DFT results

| compound | system | theory | remark | result |
|---|---|---|---|---|
| gaseous SnH2(thf)⁺ | doublet, in loosely held pieces, cation of: dihydrido(tetrahydrofuran)tin | ωB97X-D3(BJ) | - | Sn-H distance (min.) 2.558 Å; R_Sn–O 2.177 Å |
| gaseous SnH3(iPr)⁺ | doublet, in loosely held pieces, cation of: trihydrido(isopropyl)tin | ωB97X-D3(BJ) | - | Sn-H distance (min.) 1.739 Å; Sn-C distance (min.) 2.254 Å |
| gaseous SnH2(NH2)2⁻ | doublet, anion of: diamidodihydridotin | ωB97X-D3(BJ) | the ion is at best metastable | length of the shortest bond between central Sn and ligand H 1.769 Å; maximum centre-to-ligand Sn–H distance 1.852 Å; length of the shortest bond between central Sn and ligand N 2.097 Å; maximum centre-to-ligand Sn–N distance 2.199 Å; H-Sn-H bond angle 98 °; min ∠H-Sn-N 90 ° |
| gaseous SnH3(iPr)⁻ | doublet, anion of: trihydrido(isopropyl)tin | ωB97X-D3(BJ) | the ion is at best metastable | length of the shortest bond between central Sn and ligand H 1.763 Å; maximum centre-to-ligand Sn–H distance 1.899 Å; Sn–C distance (center to ligand) 2.209 Å; min ∠C-Sn-H 90 °; widest angle at tin between Sn–C and Sn–H bonds 101 °; min ∠H-Sn-H 98 ° |